DFT results

According to r2SCAN+rVV10, the reaction [C5H14NSi]* + HfI4 → I* + [C5H14NSi]HfI3* at a full inhibitor layer of (dimethylamino)trimethylsilane (bound by SiMe3(NMe2) → SiC5H14N* + ½ H2; 1.9 per nm²) on clean Ru(0001) surface (surface cell area 1.57 nm²) (remark: an unconfirmed saddle) has a dTS(Hf–N), reacting atoms of 2.92 angstrom, a dTS(Hf–I), reacting atoms of 2.93 angstrom and a dTS(I–Ru), reacting atoms of 2.79 angstrom.
At the PBE0-D3(BJ) level, the gas-phase reaction MoO2I2 + SiH4 → MoO2HI + SiH3I (remark: not checked against measurements) shows a one-step enthalpic barrier at 298 K, measured from the isolated reactants of 100.2 kJ/mol and an entropic term ΔS‡ of the one-step barrier at 298 K and 1 bar, measured from separated reactants of -134 J/(mol K).
At the r2SCAN on HSE06 geometries level, a defect pair of interstitial H and interstitial O in hexagonal La₂O₃ (P-3m1, no. 164) (charge 0, spin 1/2, about Cs symmetry, nucleus: O with 4 La at 2.35 to 2.50 Å, 2.7 Å from the atom with the most spin) (remark: this charge is never the stable one) shows a nuclear quadrupole coupling constant of ¹⁷O of -0.99 MHz and a site spin magnetisation (Voronoi-cell integration) of 0.019 electrons.
At the r2SCAN+rVV10//rev-vdW-DF2 level, the reaction AlH3(N(CH3)3)* → AlH3* + N(CH3)3* on Al-terminated θ-CuAl2(001) precovered with 2.2 dmap per nm² (1.83 nm² cell, dmap: 1-dimethylamino-2-propoxide) (remark: the same calculation in rev-vdW-DF2 missed its lab check on clean surfaces' barriers; the surface itself rearranges; no saddle, and the path may rise further) shows a forward barrier on the proposed reaction coordinate, measured from the adsorbed reactant of 0.28 eV and an Ea,app along the proposed path (gas-phase reactant as reference) of -0.97 eV.
At the r2SCAN ΔSCF on r2SCAN+rVV10 geometries level, an O atom (in C2F3O2; bonded to C; accepting an H bond from O) of reacted CF3COOH (split into C2F3O2 (on Al) and H (on O)) on bare α-Al2O3(0001) (coverage 0.73 per nm²) (remark: its lab check passed, but had no case like this; other products may be lower; less sure, as electrons probably drifted into a level that the hole pulls down) shows an O 1s core-level binding energy (CLBE, from the surface's pre-adsorption vacuum level, aligned to one measured peak) of 537.40 eV, a ΔBE(O 1s) vs. the substrate peak of 2.06 eV and an O 1s final-state shift vs. the substrate line of 0.63 eV.
At the r²SCAN level, an O atom (bonded to 3 In and 1 Ga; to 2 In and 1 Ga without the defect; 2.08 Å from the defect) at an O vacancy holding one H (charge +1; as H on metal; the missing O was bonded to 3 In and 1 Ga; nearest metals In at 1.9 Å, In at 2.1 Å, Ga at 2.4 Å, In at 2.4 Å and Ga at 3.3 Å) in am-InGaZnO₄ (remark: such values missed their lab check; a learned potential made the glass; includes a lasting rearrangement of the glass) shows a NQCC C_Q for ¹⁷O of -1.04 MHz and an EFG asymmetry parameter η of 0.66.
According to B3LYP-D4/C-PCM, the aqueous cleavage of the Zn-O bond of Zn(OH)(H2O)2-OIn(OH)2(H2O) (a cluster model of an oxide of In, Ga, Zn or Sn, such as IGZO or ITO) by oxalic acid (3 further explicit waters, etchant at 1 mol/L, a path on which the metal first binds the new group) (remark: this method missed its lab check; rough, as its top isn't a saddle; the metal has fewer neighbors than in many solids, so may react far more easily than its film; the metal may hold too few waters; ωB97M-V's barriers on metals are below measured ones; forms with a further bridge, which can be much lower, were left out) has an increase in Gibbs energy at 25 °C across the pair of points setting the barrier in ωB97M-V of 43.8 kJ/mol.
According to RPBE, W at the Σ3 [1-10] symmetric tilt grain boundary with (111) boundary plane in bcc Mo (with 1.45 solute atoms per square nanometre) (remark: the same calculation in r2SCAN missed its lab check; the solute's site lies off the boundary plane) has a min. E_seg, E(most stable segregation site) − E(most stable site in bulk Mo) of 0.00 eV.
At the B2GP-PLYP-D3(BJ)//ωB97X-D3(BJ) level, the gas-phase electron-impact dissociative ionization SnH(OH)₃ + e⁻ → H⁺ + Sn(OH)₃ + 2e⁻ (remark: not checked against measurements) shows a thermochemical threshold at 0 K of 16.54 eV.
According to r²SCAN, substitutional W on Co sites at the Σ11 (113)[1-10] STGB in fluorite CoSi₂ (with 2.13 solute atoms per square nanometre) has a min. W-Si interatomic distance, d_min of 2.46 angstrom, a min. W-Co interatomic distance, d_min of 2.75 angstrom, a net atomic charge of the W solute from Bader analysis of 0.12 e and a Δδn (normal expansion, relative to clean GB) of 0.14 angstrom.
At the HSE06 (relaxed in HSE06) level, an intact O₂ molecule in the interstitial space of amorphous In–Ga–Zn oxide (In/Ga/Zn = 1/3/6) (void-adjacent site whose q = 0 configuration is triplet O₂ with neither O metal-bound) (remark: a learned potential made the glass; not checked against measurements, and a related check on crystals missed; one site in one model) shows an effective Hubbard correlation energy U of the defect of -0.01 eV.
According to PBEsol ΔSCF on r2SCAN+rVV10 geometries, a C atom (in C10H14IrO4; bonded to O and 2 C; one of 4 alike) of the adsorbed product of the step N-H* + Ir(acac)3 → N-Ir(acac)2* + Hacac on β-Si3N4(0001) with 6.0 NH2 and 6.0 NH per nm² (coverage 0.67 per nm²) (remark: not checked against measurements; the product may have lower forms; less sure, as electrons probably drifted into a level that the hole pulls down) has a core-level C 1s binding-energy shift (relative to C bonded to O and 2 C in gaseous Ir(acac)3) of -0.94 eV.
According to r²SCAN, polar orthorhombic (Pca21) ZrO2 with S on 6.25% of the anion sites (σ = 0, Zr₃₂O₆₀S₄ supercell) (remark: not checked against measurements) has a VRH bulk modulus of 189 GPa and a G_VRH of 85 GPa.
At the ωB97X-D3(BJ) level, the NbCl₄ + CH₃Cl abstraction channel of the gas-phase NbCl₅ + CH₃ reaction shows a length of the reacting Nb–Cl bond in the first reactant of 2.30 angstrom, a Mayer bond order (MBO) of the reactive Nb–Cl bond in the first reactant of 1.13 and a q_Hirshfeld(Nb) in the first reactant of 0.74 e.
At the PBEsol on r2SCAN geometries level, the (111) CTB in cubic GaP (F-43m, no. 216) (twin related by rotation about the plane normal, not by reflection) shows an electron potential-energy step across the fault, towards the cation face of -0.007 eV.
According to GGA-PBEsol, the band of the Ge-Cl stretch of Cl bonded to Ge (one mode per cell) at the reacting site after the step SiH3Cl(g) → SiH3* + Cl* (at the two atoms of one dimer (bare Ge and bare Ge)) on Si (001) (2×1 phase, H-capped elsewhere) (2.4 nm² surface cell) (remark: not checked against measurements; the product may have lower forms; rough, from few k-points) has an IR intensity per cell summed over both in-plane directions of 21 km/mol.
According to HISS, substitutional O in Ge (spin magnetic moments of 1 and 0 μB in charge states -1 and -2, respectively) (remark: it has rearranged away from the named sites; such values missed their lab check) has a vertical emission energy for radiative capture of an electron by the defect in charge state -1 of 0.14 eV, a vertical photoionization energy for electron emission from charge state -2 of 0.43 eV, a classical (Franck-Condon) emission energy for radiative hole capture at charge -2 of 0.63 eV and a vertical photoionization energy for hole emission from charge state -1 of 0.92 eV.
According to PBE0-D3(BJ)//ωB97X-D3(BJ), the gas-phase dissociative ionization e⁻ + ScH(vinyl)2 → Sc(vinyl)2 + H⁺ + 2 e⁻ (remark: not checked against measurements) has a thermochemical threshold at 0 K of 16.68 eV.
According to r2SCAN+rVV10, an atom of fluorine adsorbed on the GaAs(110) slab with a single OH bound to each uppermost Ga and a single H bound to each uppermost As (at an adsorbate coverage of 0.74 per square nanometre) (remark: a self-trapped state could be lower; the gap nearly closes, so it's sensitive to the cell and method; the surface is metastable, as it has a lower form; at best metastable, as a reacted form is lower in r2SCAN+rVV10; a bond of the surface opens) has a nonlocal vdW term of the adsorption energy of -0.04 eV, a change in zero-point energy upon adsorption of 0.05 eV and a maximum harmonic frequency of the adsorbate of 572 1/cm.
At the TASK on r2SCAN geometries level, heavily doped InP (F-43m) with 1.56% substitution of P by Bi ([Bi] = 3.1×10²⁰ cm⁻³) (periodic dopant array, charge state q = 0, cell fixed to the undoped r2SCAN+rVV10 lattice, no SOC) (remark: the same calculation in HSE06 missed its lab check) shows a calculated bandgap shift upon doping, measured between the host-like band edges of -0.087 eV.
At the RPBE on rescaled r2SCAN geometries level, (100) cleavage of cubic RhAl (Pm-3m, no. 221) (stepped cut, 4.21 × 4.21 Å cell) (remark: not checked against measurements; may be of another magnetic state) shows a relaxed work of separation W_sep for the lowest-energy structure found with r2SCAN (both surfaces combined) of 4.09 J/m².
According to PBE0-D3(BJ)//ωB97X-D3(BJ), gaseous RhI4 (name: rhodium tetraiodide) (remark: not checked against measurements; a ground state's spin is unsure) has an adiabatic ionization energy (rearranged cation) of 8.52 eV and an adiabatic electron affinity Eea of 3.87 eV.
At the LAK on r2SCAN geometries level, an O atom (bonded to 2 In and 2 Zn; 3.13 Å from the defect) at an O vacancy (charge 0; the missing O was bonded to 3 In and 1 Zn; nearest metals In at 1.7 Å, In at 2.1 Å, Zn at 2.3 Å, In at 2.4 Å and Zn at 3.3 Å) in amorphous multicomponent oxide with In, Ga and Zn cations in a mole ratio of 4:1:1 (remark: such values missed their lab check; a learned potential made the glass; it may ionize in a larger cell; the sign means little, as η is near 1) shows a NQCC C_Q for ¹⁷O of -2.46 MHz.
According to RPBE ΔSCF on r2SCAN+rVV10 geometries, a surface Rh atom (bonded to 9 Rh, and to I of the adsorbate; level with the adsorbate-free surface's top heavy atom; one of 9 alike) beside reacted SiI4 (split into ISi (on Rh) and 3 × I (on Rh)) on bare Rh(111) (coverage 1.01 per nm²) (remark: its lab check passed, but had no case like this; other products may be lower) has a binding energy of the Rh 3d5/2 photoemission line (zero at the Fermi level, calibrated using one measured line) of 306.88 eV and a ΔBE(Rh 3d5/2) vs. the substrate peak of -0.34 eV.
According to r2SCAN+rVV10, HfO₂:Si (Pca2₁, Si on 6.25% of cation sites) (film orientation (111), biaxial strain 0%, one Hf₃₀Si₂O₆₄ SQS, switching path: uniform, via Pbcm, oxygen through the cation planes) (remark: this method missed its lab check; real films switch at far lower fields) has an Ec,int from the path's maximum slope, forward direction of 19.7 MV/cm and a backward intrinsic coercive field (maximum-slope estimate from the switching path) of 20.5 MV/cm.
According to transition-state theory on rev-vdW-DF2//r2SCAN+rVV10, the reaction [C4H9O3P]H* + Ru(EtCp)2 → [C4H9O3P]Ru(EtCp)* + EtCpH (Ru(EtCp)2 = bis(ethylcyclopentadienyl)ruthenium) at a full inhibitor layer of butylphosphonic acid (bound by BuPO3H2 + OH* → PC4H10O3* + H2O; 3.4 per nm²) on amorphous TiO2 with 4.1 OH per nm² (1.46 nm² cell, gas at 10 Pa) (remark: not checked against measurements; one patch of a glass that a learned potential made; with estimated vibrations) has an Arrhenius activation energy of the surface reaction starting from the adsorbed state at 250 °C of 2.70 eV, a common logarithm of the forward reaction rate coefficient (per second, from the adsorbed state) at 250 °C of -13.3, a log10 of the reverse rate constant in s⁻¹ at 250 °C of -1.0, an Ea for desorption of the gaseous product (Arrhenius, 250 °C) of 1.32 eV, a 250 °C desorption rate constant of the gaseous product, as log10(k/s⁻¹) of 3.4 and a base-10 logarithm of the reactive sticking coefficient, 250 °C of -24.8.
According to PBE0-D3(BJ)/SMD//B3LYP-D4, the Si–O bond-breaking reaction of the SiO₂ model cluster Si(OSiH₃)F₂-OSiH₃ with HF and H₃PO₄ in water (microsolvated by 3 additional H2O, c(preassociated etchant) = 1 mol/L, associative path) (remark: this method missed its lab check; the change with temperature is unreliable) has a log10 of the per-bond transition state theory rate in s⁻¹ at 80 °C with 1 M preformed etchant complex of 2.6 and a log10 of the per-bond transition state theory rate in s⁻¹ at 160 °C with 1 M preformed etchant complex of 2.5.
At the ωB97M-V/SMD//B3LYP-D4 level, the cleavage by aqueous NH₃ of the Ti–N bond in a Ti(OH)₃-NHTi(OH)₃ cluster modeling the oxidized surface of titanium nitride (3 additional explicit water molecules, 1 M etchant, pathway in which the metal first binds the incoming group) (remark: this method missed its lab check; includes the metal's uptake of water; the metal may hold too few waters; forms with a further bridge, which can be much lower, were left out) shows an electronic energy of the pre-reaction complex with respect to the separated reactants of -117.8 kJ/mol, an Eel(TS1, Ti-N formation) − Eel(separated reactants) of -50.9 kJ/mol, an electronic energy of the intermediate (bond intact, new non-water ligand on the metal) relative to separated reactants of -99.3 kJ/mol, an electronic energy of the second transition state (Ti–N bond breaking) with respect to the isolated reactants of -78.1 kJ/mol and an E_elec(PC) rel. to isolated reactants of -138.4 kJ/mol.
According to CCSD(T)//ωB97X-D3(BJ), the gas-phase ion-pair formation e⁻ + Mg(SH)2 → Mg(SH)⁺ + SH⁻ + e⁻ (remark: not checked against measurements) has a thermochemical threshold at 0 K of 8.60 eV.
At the r2SCAN+rVV10 level, the reaction O-H* + Hf(OtBu)4 → O-Hf(OtBu)3* + tBuOH (Hf(OtBu)4 = tetrakis(tert-butoxo)hafnium) at a full inhibitor layer of butylphosphonic acid (bound by BuPO3H2 + OH* → PC4H10O3* + H2O; 3.3 per nm²), less one molecule per cell, on OH-terminated amorphous HfO₂ (6.7 OH nm⁻²) (surface cell area 1.19 nm²) (remark: a surface atom is drawn up, over an unknown barrier; an unconfirmed saddle; one patch of a glass that a learned potential made) shows a Bader atomic charge of the H atom taking part in the reaction, at the transition state of 0.62 e and a Bader atomic charge of the Hf atom taking part in the reaction, at the transition state of 2.67 e.
According to optB86b-vdW, AbA-BcB-CbC-AcA-stacked 4-layer WS₂ (stacking notation starts at the bottom, capitals mark anions) (remark: not checked against measurements) has a vdW gap d_vdW between layers 1 and 2 from the bottom (atomic plane to atomic plane) of 3.066 angstrom, a vdW gap d_vdW between layers 2 and 3 from the bottom (atomic plane to atomic plane) of 3.071 angstrom and a vdW gap d_vdW between layers 3 and 4 from the bottom (atomic plane to atomic plane) of 3.066 angstrom.
According to RPBE ΔSCF on r2SCAN+rVV10 geometries, a C atom (bonded to 3 H and N; one of 2 alike) of gaseous 2-dimethylaminoethanol (Hdmae) (free gas-phase molecule) has a C 1s BE (vs. E_vac, one-point calibration to experiment) of 291.41 eV and a ΔEB(C 1s) relative to C bound to 4 H in CH₄(g) of 0.57 eV.